Calculated properties

| compound | symmetry | system | functional | result |
|---|---|---|---|---|
| AlCsNa2Sb2 | Ibam, #72 | - | r2SCAN+rVV10 | mean atoms-in-molecules (AIM) basin volume for Cs 43.0 Å^3; mean atoms-in-molecules (AIM) basin volume for Na 11.4 Å^3; mean atoms-in-molecules (AIM) basin volume for Al 11.7 Å^3; mean atoms-in-molecules (AIM) basin volume for Sb 62.5 Å^3 |
| NaNpTiO6 | P-31c | 237Np Mössbauer spectrum | r2SCAN | Np isomer shift relative to NpAl2 -79 mm/s; Np Mössbauer quadrupole coupling constant e²qQ 70.84 mm/s; Vzz(Np) 36.2 ×10²¹ V/m²; Np-site field-gradient asymmetry parameter 0.00 |
| AsCdISr | R-3m, #166 | - | r2SCAN+rVV10 | Vzz(Sr) -0.099 ×10²¹ V/m²; Sr-site field-gradient asymmetry parameter 0.00; Sr quadrupolar coupling constant CQ (absolute value) 0.727 MHz; highest nuclear quadrupole resonance frequency of strontium 0.121 MHz; Vzz(Cd) 0.72 ×10²¹ V/m²; Cd-site field-gradient asymmetry parameter 0.00 |
| F2FrH4N | Pnma, #62 | - | r2SCAN | DOS effective mass md* of the conduction band 0.45 m0; conduction band effective density of states Nc at 300 K 7.5e+18 cm⁻³; energy separation to the next conduction band 0.87 eV; effective mass of a hole (m*h) 5.8 m0; effective hole mass for density of states calculations 9.0 m0; NV (300 K) 6.7e+20 cm⁻³ |
| Cr4PtRh7 | P-1, #2 | - | r2SCAN | magnetic moment per atom 0.00 μB/atom |
| AlBaMg2Pt | P4/mmm, #123 | - | r2SCAN | L* 75; CIELAB red-green coordinate a* -1; b* -1; chroma C* 1 |
| CoSn2Y8 | C2/m, #12 | - | r2SCAN | 4d orbital population per Y atom (occupied states) 2.0; Y 4d-band center vs. EF (occupied states) -1.32 eV; 3d orbital population per Co atom (occupied states) 7.9; Co 3d-band center vs. EF (occupied states) -1.81 eV; 5s orbital population per Sn atom (occupied states) 1.4; Sn 5s-band center vs. EF (occupied states) -7.54 eV |
| C7H12Ag3N3O6S | P-1 | - | r2SCAN+rVV10 | electron effective mass at 7° from [01−1] 4.0 m0; electron effective mass in a direction tilted 22 degrees from the a axis 6.1 m0; electron effective mass at 29° from [1−1−1] 12 m0 |